Simulation summary

At the r²SCAN+rVV10 level, O-adsorbed Nb(110) (θ = 3.3 O/nm², initially adsorbate-free surface) (0.92 nm² cell) (remark: from a provisional projection) shows an average ICOHP of the O-Nb bonds for added O coordinated to 3 Nb of -4.47 eV and a ⟨ICOBI⟩(O–Nb), added O, CN_Nb = 3 of 0.60.